Calculated properties

DFT-r2SCAN gives hexagonal Mg3Cu2AgIn3 [P-62m] a L* (CIELAB colour) of 92, a CIELAB a* of -2, a yellowness (b*) of -1 and a chroma (C*ab) of 2.

DFT-r2SCAN predicts that tetragonal BaPdZnGe2 [I-4m2] has a real dielectric function ε1(633 nm) of 5.7 and an Im(ε) at 633 nm of 17.

DFT-r2SCAN predicts that tetragonal BaRh2Sn2 [P4/nmm] has an ωp of 3.37 eV, an rms electron group velocity at EF of 3.96 ×10⁵ m/s, a λ × ρ0 of 18.7 ×10⁻¹⁶ Ω m², a lowest free-carrier plasma energy of 1.75 eV, a maximum plasma energy ħω_p of 3.94 eV and a ρ × λ (best axis) of 13.5 ×10⁻¹⁶ Ω m².

DFT-r2SCAN predicts that EuInN [P4/nmm] has a reflectivity for light of wavelength 450 nm of 33 %, a reflectivity for light of wavelength 550 nm of 48 %, a reflectivity for light of wavelength 633 nm of 58 % and a reflectivity for light of wavelength 650 nm of 60 %.